DFT results

AlHI* → AlI* + H* on Cu(111)
functional: rev-vdW-DF2
remark: this method puts whole depositions too far uphill; an adsorbate has partly split
surface reaction energy ΔE, each adsorbate in its own cell: -0.02 eV